rev-vdW-DF2 gives RuF adsorbed on Ru(0001) precovered with 11.8 O per nm² (1.02 nm² cell) a d_min(Ru_ads-Ru_surf) of 2.52 Å and a d(Ru–F) in the adsorbate of 1.85 Å.